Simulation summary

Task: estimate the PBE0-D3(BJ)/SMD//B3LYP-D4 result for Si–Si bond rupture in aqueous medium with HF as the etching species (silicon represented by the cluster Si(OH)3–SiH2F) (3 extra explicit H2O, [etchant] = 1 M, associative alternative to the lowest pathway found) (remark: this method missed its lab check).
Answer: activation free energy at 25 °C (largest rise from the reactants or any earlier minimum) 79.1 kJ/mol

Q: What does ωB97M-V/SMD//B3LYP-D4 give for Si–Si bond cleavage by water in the Si cluster model SiH2(SiH3)-SiH3 in the aqueous phase (no extra explicit waters, [etchant] = 1 mol/L, direct path with no adduct formed) (remark: this method missed its lab check)?
A: The activation free energy at 25 °C (largest rise from the reactants or any earlier minimum) is 176.2 kJ/mol and the log10 of the reaction rate per bond in 1/s from the Eyring equation for pure water at 25 °C is -18.1.